First-principles data

- unsupported 4-cation-layer (111) slab cleaved from ferroelectric o-ZrO2 (Pca21), polarization along the c axis, (1×2) surface cell, 1 O²⁻ added to the positive side and 1 removed from the negative side per 92 Å²: r²SCAN+rVV10 (remark: not checked against measurements) effective coordination number in cation layer 1 (counted from the polarization's positive face) 5.4, effective coordination number in cation layer 2 (counted from the polarization's positive face) 6.8, effective coordination number in cation layer 3 (counted from the polarization's positive face) 6.7, effective coordination number in cation layer 4 (counted from the polarization's positive face) 5.5
- unsupported 6-cation-layer (001) slab cleaved from ferroelectric o-Hf0.5Zr0.5O2 (Pca21), polar axis c, Hf and Zr in alternate planes, with 2 × (O replaced by NH) on each face per 26 Å² cell, faces named by its polarization as cut: r²SCAN+rVV10 (remark: not checked against measurements; the film left that phase as it relaxed, and what it became depends on the search) effective coordination number in cation layer 1 (counted from the polarization's positive face) 5.0, effective coordination number in cation layer 2 (counted from the polarization's positive face) 6.6, effective coordination number in cation layer 3 (counted from the polarization's positive face) 6.7, effective coordination number in cation layer 4 (counted from the polarization's positive face) 6.7, effective coordination number in cation layer 5 (counted from the polarization's positive face) 6.6, effective coordination number in cation layer 6 (counted from the polarization's positive face) 5.0
- substrate-free HfO2 film 5 cation layers thick, cut parallel to the (-111) plane of the monoclinic P21/c crystal, 44 Å² surface cell, 3 NH3 added to each of the top and bottom faces: r²SCAN+rVV10 (remark: not checked against measurements) effective coordination number in cation layer 1 (counted from the surface, mean of both faces) 6.7, effective coordination number in cation layer 2 (counted from the surface, mean of both faces) 6.8, effective coordination number in cation layer 3 (counted from the surface, mean of both faces) 6.7